With r2SCAN, we obtain for Ag2HgHF6 in Pc, monoclinic a silver 4d occupation number per atom of 9.6, a barycentre of the filled part of the Ag 4d band referenced to the valence band edge E_v of -1.80 eV, a mercury 5d occupation number per atom of 9.9, a barycentre of the filled part of the Hg 5d band referenced to the valence band edge E_v of -5.39 eV, a hydrogen 1s occupation number per atom of 0.3 and a barycentre of the filled part of the H 1s band referenced to the valence band edge E_v of -8.03 eV.

Calculations on MnZn2 in P-62m, hexagonal with r2SCAN yield a manganese 3d occupation number per atom of 5.7, a Mn 3d-band center vs. E_F (occupied states) of -3.34 eV, a zinc 3d occupation number per atom of 10 and a Zn 3d-band center vs. E_F (occupied states) of -7.82 eV.

Calculations on Tl2MnNpTe4 in P2/m, monoclinic with r2SCAN+rVV10 yield a neptunium 5f occupation number per atom of 4.0, a Np 5f-band center vs. E_F (occupied states) of -1.43 eV, a tellurium 5s occupation number per atom of 1.7, a Te 5s-band center vs. E_F (occupied states) of -10.93 eV, a tellurium 5p occupation number per atom of 4.5 and a Te 5p-band center vs. E_F (occupied states) of -2.44 eV.

With r2SCAN, we obtain for Sc4Rh3Ge in Pmmm, orthorhombic a scandium 3d occupation number per atom of 1.8, a Sc 3d-band center vs. E_F (occupied states) of -2.62 eV, a rhodium 4d occupation number per atom of 8.4, a Rh 4d-band center vs. E_F (occupied states) of -2.85 eV, a germanium 4s occupation number per atom of 1.5 and a Ge 4s-band center vs. E_F (occupied states) of -9.15 eV.

Calculations on Y3Au2Ge4 in C2/m, monoclinic with r2SCAN yield an yttrium 4d occupation number per atom of 2.1, an Y 4d-band center vs. E_F (occupied states) of -2.74 eV, a gold 5d occupation number per atom of 9.5, an Au 5d-band center vs. E_F (occupied states) of -5.71 eV, a germanium 4s occupation number per atom of 1.4 and a Ge 4s-band center vs. E_F (occupied states) of -9.30 eV.

With r2SCAN, we obtain for CaLa2Pd4Ga2 in C2/m, monoclinic a lanthanum 5d occupation number per atom of 2.1, a La 5d-band center vs. E_F (occupied states) of -2.28 eV, a lanthanum 4f occupation number per atom of 0.2, a La 4f-band center vs. E_F (occupied states) of -2.14 eV, a palladium 4d occupation number per atom of 9.3 and a Pd 4d-band center vs. E_F (occupied states) of -3.35 eV.

Calculations on TiRhIn in P4/mmm, tetragonal with r2SCAN yield an indium 5p occupation number per atom of 2.3 and an In 5p-band center vs. E_F (occupied states) of -3.64 eV.

Calculations on TaMnSi2 in Immm, orthorhombic with r2SCAN yield a tantalum 5d occupation number per atom of 4.2, a Ta 5d-band center vs. E_F (occupied states) of -3.25 eV, a manganese 3d occupation number per atom of 6.1, a Mn 3d-band center vs. E_F (occupied states) of -2.32 eV, a silicon 3p occupation number per atom of 2.8 and a Si 3p-band center vs. E_F (occupied states) of -4.64 eV.

With r2SCAN+U, we obtain for CaGe2VO7 in C2, monoclinic an oxygen 2p occupation number per atom of 5.0 and a barycentre of the filled part of the O 2p band referenced to the valence band edge E_v of -3.34 eV.

With r2SCAN, we obtain for Ti3MoRu in Cmcm, orthorhombic a titanium 3d occupation number per atom of 2.8, a Ti 3d-band center vs. E_F (occupied states) of -1.61 eV, a molybdenum 4d occupation number per atom of 5.6, a Mo 4d-band center vs. E_F (occupied states) of -1.65 eV, a ruthenium 4d occupation number per atom of 7.4 and a Ru 4d-band center vs. E_F (occupied states) of -2.55 eV.

Calculations on BaMg30NiO32 in P4/mmm, tetragonal with r2SCAN+U yield a barium 5p occupation number per atom of 5.6, a barycentre of the filled part of the Ba 5p band referenced to the valence band edge E_v of -10.10 eV, a nickel 3d occupation number per atom of 8.2, a barycentre of the filled part of the Ni 3d band referenced to the valence band edge E_v of -2.97 eV, an oxygen 2p occupation number per atom of 5.5 and a barycentre of the filled part of the O 2p band referenced to the valence band edge E_v of -3.12 eV.

With r2SCAN, we obtain for Ca2MgIrO6 in P21/c an iridium 5d occupation number per atom of 6.0, a barycentre of the filled part of the Ir 5d band referenced to the valence band edge E_v of -5.28 eV, an oxygen 2p occupation number per atom of 5.1 and a barycentre of the filled part of the O 2p band referenced to the valence band edge E_v of -2.95 eV.